Computed values

Crystal  Case  Theory  Zinc-67 nuclear quadrupole coupling constant (NQCC) [MHz]  Atomic spin population (Voronoi partitioning) [electrons]
wurtzite zinc oxide  platinum substituting for zinc, charge +1, spin 1/2, about Cs symmetry, nucleus: Zn with 4 O at 1.96 to 1.97 Å, 3.51 Å from the atom with the most spin, mean of 2 alike  PBEsol on HSE06 geometries  3.70  0.011